Relaxed structures from a DFT study of atomic C adsorbed on Si-terminated NbSi2(10-12) precovered with 13.7 Si per nm²

They can include metastable forms and reference structures, such as a clean host or a free molecule. Learned potentials proposed many of the starting structures, and made any amorphous part.

A slab (Nb27Si81), relaxed in rev-vdW-DF2 with the first 45 atoms held:
108
Lattice="14.3393 0 0 -4.658 10.7008 0 0 0 25" pbc="T T F"
Si 10.837 1.617 6
Si 6.56 2.243 6.037
Si -0.275 5.184 6
Si 9.787 5.81 6.037
Si 2.952 8.751 6
Si -1.325 9.377 6.037
Si 13.782 0.504 6.487
Si 2.67 4.071 6.487
Si 5.897 7.638 6.487
Nb 8.364 0.541 6.881
Si 4.105 1.081 6.863
Nb 11.592 4.108 6.881
Si 7.332 4.648 6.863
Nb 0.479 7.674 6.881
Si 10.559 8.215 6.863
Nb 0.284 2.986 7.313
Nb 3.511 6.553 7.313
Nb 6.738 10.12 7.313
Nb 1.702 0.082 7.744
Nb 4.929 3.648 7.744
Nb 8.156 7.215 7.744
Si 9.119 3.031 7.763
Si -1.993 6.598 7.763
Si 1.234 10.165 7.763
Si 12.238 1.901 8.138
Si 1.126 5.468 8.138
Si 4.353 9.035 8.138
Si 6.803 2.023 8.588
Si 2.526 2.649 8.626
Si 10.03 5.59 8.588
Si 5.753 6.216 8.626
Si -1.082 9.157 8.588
Si 8.981 9.783 8.626
Si 9.748 0.911 9.076
Si -1.364 4.478 9.076
Si 1.863 8.045 9.076
Nb 4.331 0.947 9.47
Si 0.071 1.487 9.451
Nb 7.558 4.514 9.47
Si 3.298 5.054 9.451
Nb 10.785 8.081 9.47
Si 6.525 8.621 9.451
Nb 10.589 3.393 9.901
Nb -0.523 6.96 9.901
Nb 2.704 10.526 9.901
Nb 12 0.489 10.343
Si 8.315 6.993 10.307
Nb 4.128 7.611 10.342
Si -2.82 10.58 10.326
Si 5.06 3.428 10.353
Nb 0.87 4.066 10.363
Si 8.213 2.254 10.719
Si 11.455 5.828 10.719
Si 0.299 9.438 10.682
Si 5.971 5.952 11.124
Si 9.234 9.556 11.147
Si 4.956 10.12 11.125
Si 2.732 2.412 11.216
Si 12.817 3.086 11.242
Si 1.733 6.604 11.193
Si 5.754 1.288 11.612
Si 8.988 4.817 11.615
Si -2.103 8.472 11.584
Si 2.473 8.999 11.888
Nb 0.262 1.36 12.113
Si 10.4 1.899 12.093
Si -0.701 5.514 12.118
Nb 6.809 8.492 12.096
Nb 3.527 4.932 12.181
Nb 9.799 7.327 12.418
Nb 3.32 0.197 12.47
Nb 6.547 3.741 12.508
Nb 0.125 8.073 12.917
Si 12.251 0.29 12.987
Nb 7.948 0.858 12.969
Si 1.169 3.912 12.959
Si 4.274 7.422 12.959
Nb 11.127 4.499 13.089
Si 7.459 6.177 13.073
Si -3.664 9.695 13.287
Si 4.108 2.627 13.359
Si 5.441 10.251 13.546
Si 8.895 3.245 13.642
Si -2.194 6.951 13.575
Si 0.897 10.638 13.705
Si 12.729 2.61 13.777
Si 1.802 6.247 13.927
Si 2.501 8.819 14.248
Si 5.294 5.463 14.278
Si 8.44 8.41 14.416
Si 0.788 2.067 14.69
Si 6.31 2.171 14.727
Si 9.359 6.046 14.711
Si 5.981 7.824 14.727
Si 13.798 0.017 14.858
Si -1.875 9.533 14.851
Si 2.98 1.154 15.085
Si 7.393 4.578 15.157
Si 0.429 4.324 15.315
Si 10.824 2.752 15.412
Si 3.616 4.343 15.357
Si -1.687 5.396 15.371
Si -0.631 7.585 15.416
Si 4.149 10.051 15.501
Si 8.588 1.738 15.579
Si 2.011 5.768 16.294
Si 4.557 2.402 16.364
Si 10.662 4.9 16.382

A slab (Nb27Si81), relaxed in rev-vdW-DF2 with the first 45 atoms held:
108
Lattice="14.3393 0 0 -4.658 10.7008 0 0 0 25" pbc="T T F"
Si 10.837 1.617 6
Si 6.56 2.243 6.037
Si -0.275 5.184 6
Si 9.787 5.81 6.037
Si 2.952 8.751 6
Si -1.325 9.377 6.037
Si 13.782 0.504 6.487
Si 2.67 4.071 6.487
Si 5.897 7.638 6.487
Nb 8.364 0.541 6.881
Si 4.105 1.081 6.863
Nb 11.592 4.108 6.881
Si 7.332 4.648 6.863
Nb 0.479 7.674 6.881
Si 10.559 8.215 6.863
Nb 0.284 2.986 7.313
Nb 3.511 6.553 7.313
Nb 6.738 10.12 7.313
Nb 1.702 0.082 7.744
Nb 4.929 3.648 7.744
Nb 8.156 7.215 7.744
Si 9.119 3.031 7.763
Si -1.993 6.598 7.763
Si 1.234 10.165 7.763
Si 12.238 1.901 8.138
Si 1.126 5.468 8.138
Si 4.353 9.035 8.138
Si 6.803 2.023 8.588
Si 2.526 2.649 8.626
Si 10.03 5.59 8.588
Si 5.753 6.216 8.626
Si -1.082 9.157 8.588
Si 8.981 9.783 8.626
Si 9.748 0.911 9.076
Si -1.364 4.478 9.076
Si 1.863 8.045 9.076
Nb 4.331 0.947 9.47
Si 0.071 1.487 9.451
Nb 7.558 4.514 9.47
Si 3.298 5.054 9.451
Nb 10.785 8.081 9.47
Si 6.525 8.621 9.451
Nb 10.589 3.393 9.901
Nb -0.523 6.96 9.901
Nb 2.704 10.526 9.901
Si 5.097 3.432 10.331
Nb 0.89 4.06 10.343
Si 8.332 6.999 10.314
Nb 4.115 7.632 10.334
Si -2.806 10.57 10.313
Nb 11.99 0.494 10.35
Si 8.203 2.288 10.732
Si 11.468 5.83 10.713
Si 0.329 9.419 10.705
Si 12.855 3.047 11.122
Si 5.94 5.956 11.145
Si 2.805 2.427 11.174
Si 1.734 6.634 11.17
Si 9.242 9.575 11.15
Si 4.931 10.184 11.18
Si 9 4.841 11.612
Si -2.099 8.47 11.589
Si 5.765 1.349 11.674
Nb 3.522 4.933 12.047
Nb 0.329 1.33 12.123
Si 10.351 1.955 12.142
Si -0.707 5.461 12.11
Nb 6.746 8.503 12.12
Si 2.51 9.033 12.101
Nb 3.347 0.216 12.432
Nb 6.592 3.811 12.473
Nb 9.782 7.366 12.465
Si 1.249 3.737 12.869
Si 12.192 0.168 12.977
Nb 7.993 0.842 12.972
Nb 11.21 4.491 12.971
Si 7.475 6.206 13.025
Si 4.317 7.515 12.954
Nb 0.097 8.004 12.958
Si 4.292 2.66 13.278
Si -3.577 9.69 13.317
Si 12.744 2.504 13.477
Si -2.213 6.872 13.559
Si 1.005 10.416 13.556
Si 1.727 5.969 13.671
Si 8.852 3.387 13.771
Si 5.289 10.009 13.785
Si 8.494 8.671 14.341
Si 1.62 1.904 14.484
Si 4.335 5.61 14.467
Si 9.442 5.809 14.664
Si 14.004 0.376 14.77
Si 6.293 7.562 14.757
Si -1.603 9.716 14.761
Si 7.06 5.046 15.106
Si 3.821 1.277 15.229
Si 1.548 7.781 15.214
Si 3.303 9.423 15.214
Si 0.911 4.135 15.28
Si 6.71 0.665 15.525
Si 8.711 1.901 15.528
Si -1.454 3.729 15.52
Si -0.933 7.617 15.573
Si 10.731 0.626 15.72
Si 11.596 5.703 15.661
Si 2.525 5.752 16.184
Si 5.355 9.127 16.344
Si 12.789 1.525 16.529

A slab (Nb27Si81), relaxed in rev-vdW-DF2 with the first 45 atoms held:
108
Lattice="14.3393 0 0 -4.658 10.7008 0 0 0 25" pbc="T T F"
Si 10.837 1.617 6
Si 6.56 2.243 6.037
Si -0.275 5.184 6
Si 9.787 5.81 6.037
Si 2.952 8.751 6
Si -1.325 9.377 6.037
Si 13.782 0.504 6.487
Si 2.67 4.071 6.487
Si 5.897 7.638 6.487
Nb 8.364 0.541 6.881
Si 4.105 1.081 6.863
Nb 11.592 4.108 6.881
Si 7.332 4.648 6.863
Nb 0.479 7.674 6.881
Si 10.559 8.215 6.863
Nb 0.284 2.986 7.313
Nb 3.511 6.553 7.313
Nb 6.738 10.12 7.313
Nb 1.702 0.082 7.744
Nb 4.929 3.648 7.744
Nb 8.156 7.215 7.744
Si 9.119 3.031 7.763
Si -1.993 6.598 7.763
Si 1.234 10.165 7.763
Si 12.238 1.901 8.138
Si 1.126 5.468 8.138
Si 4.353 9.035 8.138
Si 6.803 2.023 8.588
Si 2.526 2.649 8.626
Si 10.03 5.59 8.588
Si 5.753 6.216 8.626
Si -1.082 9.157 8.588
Si 8.981 9.783 8.626
Si 9.748 0.911 9.076
Si -1.364 4.478 9.076
Si 1.863 8.045 9.076
Nb 4.331 0.947 9.47
Si 0.071 1.487 9.451
Nb 7.558 4.514 9.47
Si 3.298 5.054 9.451
Nb 10.785 8.081 9.47
Si 6.525 8.621 9.451
Nb 10.589 3.393 9.901
Nb -0.523 6.96 9.901
Nb 2.704 10.526 9.901
Nb 11.998 0.482 10.326
Si 5.083 3.427 10.309
Nb 0.889 4.067 10.345
Si 8.328 7.01 10.327
Nb 4.113 7.635 10.322
Si -2.806 10.551 10.319
Si 8.213 2.277 10.701
Si 11.464 5.84 10.704
Si 0.313 9.426 10.701
Si 5.942 5.976 11.138
Si 2.79 2.44 11.173
Si 12.857 3.057 11.153
Si 1.727 6.637 11.161
Si 9.243 9.549 11.169
Si 4.932 10.169 11.187
Si 9.01 4.883 11.604
Si 5.752 1.339 11.671
Si -2.137 8.411 11.657
Nb 0.312 1.324 12.123
Si 10.41 1.904 12.111
Nb 3.541 4.957 12.067
Si -0.747 5.5 12.116
Si 2.488 9.039 12.104
Nb 6.748 8.488 12.159
Nb 3.335 0.238 12.423
Nb 6.584 3.794 12.407
Nb 9.773 7.343 12.508
Si 12.22 0.191 12.905
Si 1.229 3.775 12.879
Nb 11.206 4.433 12.929
Si 4.216 7.476 12.921
Nb 0.083 8.034 12.921
Nb 7.996 0.863 12.965
Si 7.475 6.152 13.074
Si 4.283 2.686 13.255
Si -3.559 9.682 13.356
Si 8.854 3.313 13.547
Si 12.778 2.5 13.564
Si 1.002 10.433 13.563
Si 1.712 6.027 13.672
Si -2.217 6.791 13.748
Si 5.335 10.122 13.82
Si 8.491 8.691 14.379
Si 1.58 1.938 14.451
Si 4.365 5.613 14.528
Si 6.016 7.654 14.613
Si -1.536 9.758 14.744
Si 13.98 0.352 14.778
Si 6.796 4.795 14.95
Si 8.877 6.267 15.108
Si 3.798 1.338 15.211
Si 1.458 7.867 15.203
Si 3.255 9.525 15.241
Si 0.793 4.187 15.278
Si -1.719 4.023 15.38
Si 6.688 0.795 15.536
Si 8.801 1.927 15.505
Si 10.078 4.189 15.512
Si -0.985 7.665 15.632
Si 10.779 0.635 15.789
Si 2.461 5.82 16.132
Si 12.817 1.742 16.382
Si 5.307 9.148 16.382

A slab (Nb27Si81), relaxed in rev-vdW-DF2 with the first 45 atoms held:
108
Lattice="14.3393 0 0 -4.658 10.7008 0 0 0 25" pbc="T T F"
Si 10.837 1.617 6
Si 6.56 2.243 6.037
Si -0.275 5.184 6
Si 9.787 5.81 6.037
Si 2.952 8.751 6
Si -1.325 9.377 6.037
Si 13.782 0.504 6.487
Si 2.67 4.071 6.487
Si 5.897 7.638 6.487
Nb 8.364 0.541 6.881
Si 4.105 1.081 6.863
Nb 11.592 4.108 6.881
Si 7.332 4.648 6.863
Nb 0.479 7.674 6.881
Si 10.559 8.215 6.863
Nb 0.284 2.986 7.313
Nb 3.511 6.553 7.313
Nb 6.738 10.12 7.313
Nb 1.702 0.082 7.744
Nb 4.929 3.648 7.744
Nb 8.156 7.215 7.744
Si 9.119 3.031 7.763
Si -1.993 6.598 7.763
Si 1.234 10.165 7.763
Si 12.238 1.901 8.138
Si 1.126 5.468 8.138
Si 4.353 9.035 8.138
Si 6.803 2.023 8.588
Si 2.526 2.649 8.626
Si 10.03 5.59 8.588
Si 5.753 6.216 8.626
Si -1.082 9.157 8.588
Si 8.981 9.783 8.626
Si 9.748 0.911 9.076
Si -1.364 4.478 9.076
Si 1.863 8.045 9.076
Nb 4.331 0.947 9.47
Si 0.071 1.487 9.451
Nb 7.558 4.514 9.47
Si 3.298 5.054 9.451
Nb 10.785 8.081 9.47
Si 6.525 8.621 9.451
Nb 10.589 3.393 9.901
Nb -0.523 6.96 9.901
Nb 2.704 10.526 9.901
Nb 11.995 0.476 10.287
Si 5.082 3.421 10.329
Nb 0.887 4.05 10.331
Si 8.321 7.026 10.323
Nb 4.114 7.634 10.341
Si -2.809 10.562 10.329
Si 8.165 2.272 10.747
Si 11.458 5.842 10.726
Si 0.32 9.416 10.685
Si 5.931 5.944 11.112
Si 2.768 2.385 11.206
Si 12.82 3.036 11.166
Si 1.735 6.575 11.15
Si 9.232 9.56 11.204
Si 4.952 10.18 11.218
Si 9.028 4.857 11.608
Si 5.765 1.3 11.661
Si -2.178 8.434 11.654
Si 10.369 1.855 11.966
Si -0.66 5.431 12.049
Si 2.531 9.024 12.046
Nb 0.275 1.376 12.055
Nb 3.56 4.897 12.105
Nb 6.743 8.526 12.149
Nb 3.385 0.152 12.46
Nb 6.539 3.768 12.53
Nb 9.797 7.355 12.483
Si 12.222 0.382 12.805
Si 1.226 3.688 12.884
Si 7.484 6.166 12.933
Si 4.419 7.315 12.896
Nb 0.059 7.986 12.91
Nb 8.04 0.827 13.005
Nb 11.201 4.391 12.957
Si 4.234 2.58 13.312
Si -3.657 9.829 13.364
Si -2.137 6.732 13.547
Si 8.878 3.346 13.624
Si 1.043 10.336 13.571
Si -0.967 3.09 13.726
Si 1.999 6.473 13.664
Si 4.755 9.493 13.943
Si 10.35 1.193 14.374
Si 13.918 0.584 14.637
Si 2.792 4.181 14.741
Si 4.618 5.699 14.706
Si 8.07 7.623 14.713
Si -1.627 9.512 14.716
Si 7.104 9.815 14.758
Si 6.897 2.607 14.868
Si 6.899 5.403 15.115
Si 10.341 6.842 15.094
Si 4.103 0.976 15.177
Si 0.446 4.492 15.268
Si 3.627 7.844 15.273
Si 1.299 8.468 15.342
Si 11.58 2.957 15.402
Si -0.434 6.83 15.428
Si 9.906 4.562 15.52
Si 6.538 0.372 15.651
Si -0.559 2.444 16.285
Si -2.346 7.971 16.479
Si 7.898 3.892 16.673

A slab (CNb27Si81), relaxed in rev-vdW-DF2 with the first 45 atoms held:
109
Lattice="14.3393 0 0 -4.658 10.7008 0 0 0 22.5" pbc="T T F"
Si 10.837 1.617 6
Si 6.56 2.243 6.037
Si -0.275 5.184 6
Si 9.787 5.81 6.037
Si 2.952 8.751 6
Si -1.325 9.377 6.037
Si 13.782 0.504 6.487
Si 2.67 4.071 6.487
Si 5.897 7.638 6.487
Nb 8.364 0.541 6.881
Si 4.105 1.081 6.863
Nb 11.592 4.108 6.881
Si 7.332 4.648 6.863
Nb 0.479 7.674 6.881
Si 10.559 8.215 6.863
Nb 0.284 2.986 7.313
Nb 3.511 6.553 7.313
Nb 6.738 10.12 7.313
Nb 1.702 0.082 7.744
Nb 4.929 3.648 7.744
Nb 8.156 7.215 7.744
Si 9.119 3.031 7.763
Si -1.993 6.598 7.763
Si 1.234 10.165 7.763
Si 12.238 1.901 8.138
Si 1.126 5.468 8.138
Si 4.353 9.035 8.138
Si 6.803 2.023 8.588
Si 2.526 2.649 8.626
Si 10.03 5.59 8.588
Si 5.753 6.216 8.626
Si -1.082 9.157 8.588
Si 8.981 9.783 8.626
Si 9.748 0.911 9.076
Si -1.364 4.478 9.076
Si 1.863 8.045 9.076
Nb 4.331 0.947 9.47
Si 0.071 1.487 9.451
Nb 7.558 4.514 9.47
Si 3.298 5.054 9.451
Nb 10.785 8.081 9.47
Si 6.525 8.621 9.451
Nb 10.589 3.393 9.901
Nb -0.523 6.96 9.901
Nb 2.704 10.526 9.901
Nb 11.993 0.481 10.331
Si 5.083 3.424 10.297
Nb 0.896 4.062 10.349
Si 8.318 7.004 10.319
Nb 4.113 7.636 10.309
Si -2.775 10.563 10.353
Si 8.212 2.264 10.697
Si 11.463 5.836 10.704
Si 0.312 9.432 10.714
Si 5.936 5.982 11.128
Si 2.792 2.416 11.188
Si 12.859 3.052 11.157
Si 1.715 6.652 11.155
Si 9.218 9.537 11.151
Si 4.917 10.162 11.199
Si 9.014 4.875 11.608
Si 5.729 1.332 11.681
Si -2.151 8.422 11.68
Nb 3.534 4.992 12.047
Nb 0.315 1.317 12.143
Si 10.406 1.915 12.123
Si -0.731 5.488 12.119
Si 2.484 9.038 12.09
Nb 6.727 8.485 12.155
Nb 6.626 3.792 12.34
Nb 9.745 7.322 12.487
Nb 3.311 0.264 12.61
Si 12.158 0.206 12.9
Si 1.226 3.777 12.895
Nb 11.219 4.425 12.924
Si 4.176 7.476 12.909
Nb 0.072 8.016 12.909
Nb 7.961 0.867 12.969
Si 7.447 6.141 13.069
Si 4.335 2.877 13.215
Si -3.676 9.609 13.316
Si 12.797 2.518 13.57
Si 8.855 3.301 13.552
Si 1 10.393 13.566
Si 1.743 6.064 13.661
Si -2.23 6.761 13.727
Si 5.288 10.136 13.856
Si 8.426 8.632 14.37
Si 1.515 1.793 14.485
Si 4.356 5.627 14.553
Si 5.927 7.703 14.618
Si 13.792 0.3 14.75
Si 6.756 4.717 14.9
Si -1.978 9.596 14.915
Si 4.52 1.49 15.024
C 2.888 0.69 15.088
Si 8.736 6.244 15.163
Si 1.389 7.89 15.213
Si 0.87 4.075 15.287
Si 3.16 9.568 15.293
Si -1.65 3.995 15.428
Si 6.773 0.938 15.532
Si 10.124 4.275 15.457
Si -1.039 7.589 15.639
Si 8.835 2.147 15.671
Si 10.693 0.683 15.822
Si 2.432 5.83 16.114
Si 12.769 1.709 16.418
Si 5.232 9.194 16.413

A slab (CNb27Si81), relaxed in rev-vdW-DF2 with the first 45 atoms held:
109
Lattice="14.3393 0 0 -4.658 10.7008 0 0 0 22.5" pbc="T T F"
Si 10.837 1.617 6
Si 6.56 2.243 6.037
Si -0.275 5.184 6
Si 9.787 5.81 6.037
Si 2.952 8.751 6
Si -1.325 9.377 6.037
Si 13.782 0.504 6.487
Si 2.67 4.071 6.487
Si 5.897 7.638 6.487
Nb 8.364 0.541 6.881
Si 4.105 1.081 6.863
Nb 11.592 4.108 6.881
Si 7.332 4.648 6.863
Nb 0.479 7.674 6.881
Si 10.559 8.215 6.863
Nb 0.284 2.986 7.313
Nb 3.511 6.553 7.313
Nb 6.738 10.12 7.313
Nb 1.702 0.082 7.744
Nb 4.929 3.648 7.744
Nb 8.156 7.215 7.744
Si 9.119 3.031 7.763
Si -1.993 6.598 7.763
Si 1.234 10.165 7.763
Si 12.238 1.901 8.138
Si 1.126 5.468 8.138
Si 4.353 9.035 8.138
Si 6.803 2.023 8.588
Si 2.526 2.649 8.626
Si 10.03 5.59 8.588
Si 5.753 6.216 8.626
Si -1.082 9.157 8.588
Si 8.981 9.783 8.626
Si 9.748 0.911 9.076
Si -1.364 4.478 9.076
Si 1.863 8.045 9.076
Nb 4.331 0.947 9.47
Si 0.071 1.487 9.451
Nb 7.558 4.514 9.47
Si 3.298 5.054 9.451
Nb 10.785 8.081 9.47
Si 6.525 8.621 9.451
Nb 10.589 3.393 9.901
Nb -0.523 6.96 9.901
Nb 2.704 10.526 9.901
Nb 11.997 0.48 10.321
Si 5.082 3.431 10.31
Nb 0.886 4.068 10.336
Si 8.326 7.02 10.346
Si -2.801 10.553 10.308
Nb 4.11 7.631 10.383
Si 8.222 2.269 10.692
Si 11.459 5.843 10.702
Si 0.323 9.427 10.694
Si 9.255 9.557 11.144
Si 2.787 2.442 11.157
Si 12.85 3.066 11.159
Si 5.924 5.968 11.193
Si 1.725 6.65 11.18
Si 4.934 10.161 11.182
Si 9.005 4.889 11.621
Si -2.136 8.419 11.644
Si 5.755 1.319 11.662
Nb 0.322 1.34 12.1
Si 10.41 1.888 12.098
Nb 3.483 4.93 12.059
Si -0.753 5.496 12.103
Si 2.494 9.014 12.096
Nb 6.759 8.487 12.166
Nb 3.344 0.245 12.405
Nb 6.603 3.74 12.399
Nb 9.812 7.372 12.524
Si 12.25 0.193 12.878
Nb 8 0.839 12.947
Si 1.186 3.757 12.862
Nb 11.2 4.429 12.918
Nb 0.072 8.038 12.911
Si 7.461 6.155 13.126
Si 4.385 7.494 13.078
Si 4.279 2.695 13.217
Si -3.537 9.741 13.285
Si 8.869 3.288 13.536
Si 12.754 2.474 13.571
Si 0.995 10.431 13.564
Si 1.601 5.978 13.679
Si -2.203 6.778 13.723
Si 5.37 10.157 13.802
Si 8.576 8.904 14.274
Si 1.613 1.974 14.457
Si 4.009 5.585 14.577
Si -1.545 9.795 14.721
Si 14.051 0.481 14.773
Si 6.202 4.696 14.787
Si 6.555 7.886 14.924
Si 9.18 6.347 15.031
Si 3.341 9.293 15.025
C 7.292 6.168 15.101
Si 3.821 1.36 15.188
Si 1.35 7.839 15.225
Si 0.671 4.172 15.278
Si 12.529 4.009 15.36
Si 8.764 1.866 15.464
Si 10.048 4.142 15.519
Si 6.76 0.563 15.558
Si -1.058 7.7 15.631
Si 10.747 0.631 15.828
Si 2.246 5.798 16.199
Si 12.784 1.76 16.375
Si 5.271 9.182 16.428

A slab (CNb27Si81), relaxed in rev-vdW-DF2 with the first 45 atoms held:
109
Lattice="14.3393 0 0 -4.658 10.7008 0 0 0 22.5" pbc="T T F"
Si 10.837 1.617 6
Si 6.56 2.243 6.037
Si -0.275 5.184 6
Si 9.787 5.81 6.037
Si 2.952 8.751 6
Si -1.325 9.377 6.037
Si 13.782 0.504 6.487
Si 2.67 4.071 6.487
Si 5.897 7.638 6.487
Nb 8.364 0.541 6.881
Si 4.105 1.081 6.863
Nb 11.592 4.108 6.881
Si 7.332 4.648 6.863
Nb 0.479 7.674 6.881
Si 10.559 8.215 6.863
Nb 0.284 2.986 7.313
Nb 3.511 6.553 7.313
Nb 6.738 10.12 7.313
Nb 1.702 0.082 7.744
Nb 4.929 3.648 7.744
Nb 8.156 7.215 7.744
Si 9.119 3.031 7.763
Si -1.993 6.598 7.763
Si 1.234 10.165 7.763
Si 12.238 1.901 8.138
Si 1.126 5.468 8.138
Si 4.353 9.035 8.138
Si 6.803 2.023 8.588
Si 2.526 2.649 8.626
Si 10.03 5.59 8.588
Si 5.753 6.216 8.626
Si -1.082 9.157 8.588
Si 8.981 9.783 8.626
Si 9.748 0.911 9.076
Si -1.364 4.478 9.076
Si 1.863 8.045 9.076
Nb 4.331 0.947 9.47
Si 0.071 1.487 9.451
Nb 7.558 4.514 9.47
Si 3.298 5.054 9.451
Nb 10.785 8.081 9.47
Si 6.525 8.621 9.451
Nb 10.589 3.393 9.901
Nb -0.523 6.96 9.901
Nb 2.704 10.526 9.901
Nb 12.009 0.481 10.345
Si 5.067 3.423 10.303
Si 8.322 7.02 10.321
Nb 4.116 7.632 10.313
Si -2.812 10.553 10.316
Nb 0.884 4.075 10.366
Si 8.214 2.266 10.693
Si 11.471 5.847 10.687
Si 0.324 9.43 10.691
Si 12.856 3.066 11.146
Si 5.922 5.958 11.142
Si 2.767 2.43 11.195
Si 1.728 6.639 11.157
Si 9.248 9.548 11.193
Si 4.934 10.169 11.197
Si 8.992 4.896 11.593
Si -2.132 8.403 11.63
Si 5.752 1.338 11.678
Si 10.433 1.906 12.115
Nb 3.524 4.954 12.083
Si -0.744 5.515 12.112
Si 2.489 9.048 12.108
Nb 0.304 1.333 12.15
Nb 6.733 8.472 12.171
Nb 3.366 0.211 12.366
Nb 6.567 3.758 12.379
Nb 9.761 7.321 12.49
Si 1.26 3.716 12.937
Nb 11.186 4.482 12.917
Si 4.209 7.477 12.893
Nb 0.084 8.044 12.905
Si 12.248 0.209 12.972
Nb 8.009 0.856 12.966
Si 7.431 6.103 13.075
Si 4.247 2.68 13.26
Si -3.456 9.701 13.325
Si 12.711 2.536 13.51
Si 8.844 3.319 13.502
Si 1.006 10.459 13.559
Si 1.665 6.023 13.661
Si -2.234 6.852 13.741
Si 5.354 10.153 13.821
Si 8.38 8.363 14.441
Si 4.28 5.681 14.57
Si 5.925 7.72 14.637
Si -1.502 9.818 14.74
Si 9.267 10.507 14.775
Si 1.236 2.111 14.949
Si 6.563 4.676 14.869
Si 1.486 7.94 15.15
Si 3.531 1.45 15.18
Si -1.771 4.271 15.247
Si 0.724 4.445 15.317
Si 8.498 6.096 15.295
Si 3.239 9.642 15.264
Si 6.622 0.879 15.545
Si 8.752 1.987 15.506
Si 9.967 4.219 15.48
Si -0.964 7.715 15.614
C -0.129 1.226 15.847
Si 10.68 0.671 15.874
Si 12.614 2.03 16.097
Si 2.443 5.966 16.188
Si 5.251 9.171 16.459

A slab (CNb27Si81), relaxed in rev-vdW-DF2 with the first 45 atoms held:
109
Lattice="14.3393 0 0 -4.658 10.7008 0 0 0 22.5" pbc="T T F"
Si 10.837 1.617 6
Si 6.56 2.243 6.037
Si -0.275 5.184 6
Si 9.787 5.81 6.037
Si 2.952 8.751 6
Si -1.325 9.377 6.037
Si 13.782 0.504 6.487
Si 2.67 4.071 6.487
Si 5.897 7.638 6.487
Nb 8.364 0.541 6.881
Si 4.105 1.081 6.863
Nb 11.592 4.108 6.881
Si 7.332 4.648 6.863
Nb 0.479 7.674 6.881
Si 10.559 8.215 6.863
Nb 0.284 2.986 7.313
Nb 3.511 6.553 7.313
Nb 6.738 10.12 7.313
Nb 1.702 0.082 7.744
Nb 4.929 3.648 7.744
Nb 8.156 7.215 7.744
Si 9.119 3.031 7.763
Si -1.993 6.598 7.763
Si 1.234 10.165 7.763
Si 12.238 1.901 8.138
Si 1.126 5.468 8.138
Si 4.353 9.035 8.138
Si 6.803 2.023 8.588
Si 2.526 2.649 8.626
Si 10.03 5.59 8.588
Si 5.753 6.216 8.626
Si -1.082 9.157 8.588
Si 8.981 9.783 8.626
Si 9.748 0.911 9.076
Si -1.364 4.478 9.076
Si 1.863 8.045 9.076
Nb 4.331 0.947 9.47
Si 0.071 1.487 9.451
Nb 7.558 4.514 9.47
Si 3.298 5.054 9.451
Nb 10.785 8.081 9.47
Si 6.525 8.621 9.451
Nb 10.589 3.393 9.901
Nb -0.523 6.96 9.901
Nb 2.704 10.526 9.901
Nb 12 0.481 10.303
Si 5.086 3.437 10.326
Nb 0.89 4.06 10.336
Si 8.321 7.011 10.33
Nb 4.115 7.632 10.323
Si -2.811 10.549 10.315
Si 8.2 2.275 10.721
Si 11.464 5.852 10.687
Si 0.303 9.424 10.699
Si 12.864 3.053 11.14
Si 2.779 2.423 11.169
Si 5.967 5.993 11.164
Si 1.726 6.628 11.163
Si 9.241 9.552 11.162
Si 4.934 10.155 11.177
Si 8.979 4.888 11.636
Si -2.138 8.412 11.648
Si 5.745 1.348 11.684
Nb 0.298 1.319 12.13
Si 10.413 1.899 12.127
Nb 3.531 4.941 12.069
Si -0.734 5.496 12.111
Nb 6.752 8.504 12.127
Si 2.467 9.03 12.09
Nb 3.329 0.215 12.41
Nb 6.542 3.816 12.479
Nb 9.764 7.354 12.489
Si 12.21 0.217 12.853
Nb 7.988 0.823 12.938
Si 1.233 3.753 12.871
Nb 11.217 4.439 12.859
Si 4.189 7.455 12.912
Nb 0.078 8.023 12.915
Si 7.499 6.171 13.187
Si 4.242 2.645 13.259
Si -3.556 9.674 13.358
Si 8.853 3.242 13.549
Si 12.745 2.519 13.566
Si 0.992 10.411 13.559
Si 1.682 5.983 13.656
Si -2.23 6.797 13.697
Si 5.368 10.129 13.803
Si 8.488 8.737 14.289
Si 1.495 1.977 14.512
Si 4.583 5.482 14.491
Si 5.968 7.632 14.574
Si -1.549 9.737 14.74
Si 13.946 0.356 14.752
Si 3.245 9.36 15.109
Si 3.695 1.331 15.212
Si 7.161 4.566 15.163
Si 1.429 7.762 15.224
Si 0.739 4.185 15.297
Si 10.197 4.709 15.283
Si 8.655 6.574 15.354
Si 8.648 1.687 15.472
C 8.755 3.54 15.491
Si 12.593 3.964 15.465
Si 6.593 0.569 15.587
Si -1.026 7.626 15.609
Si 10.68 0.54 15.856
Si 2.514 5.727 16.087
Si 12.726 1.661 16.374
Si 5.232 9.048 16.381
